First-principles data

| Formula | Symmetry | Case | Theory | Result |
|---|---|---|---|---|
| Cu-Sn compound Cu₆Sn₅ | C2/c, monoclinic | (112) face | DFT (r2SCAN) | Ead of H using r²SCAN -0.098 eV |
| Zr₂NbSi₂ (zirconium niobium silicide) | P4/mbm, tetragonal | (100) face | DFT (r2SCAN) | E_vac − EF 3.9 eV |